crystal	case	theory	remark	result
substitutional indium (In_Hf) near the interface in an amorphous HfO₂-on-InGaZn₄O₇ stack, both layers amorphous	within a-HfO₂, 2.6 Å beyond interface 1, first shell of 7 O	HISS	one site in one model; a metastable level in HSE06; includes a wider rearrangement of the stack; the same calculation in HSE06 missed its lab check	thermodynamic transition level ε(0/-1) relative to the valence band maximum of amorphous InGaZn₄O₇ 1.82 eV
indium interstitial near the heterointerface of an amorphous Al₂O₃ film on amorphous InGaZn₄O₇	4.6 Å into the amorphous Al2O3 from interface 1, bonded to 5 O at charge +3, bonded to 1 Al + 3 O at charge +1	HISS	one site in one model; one charge is only metastable; includes a wider rearrangement of the stack; not converged with the cell's size; the same calculation in HSE06 missed its lab check	thermodynamic transition level ε(+3/+2) relative to the valence band maximum of amorphous InGaZn₄O₇ 4.35 eV; thermodynamic transition level ε(+3/+1) relative to the valence band maximum of amorphous InGaZn₄O₇ 3.54 eV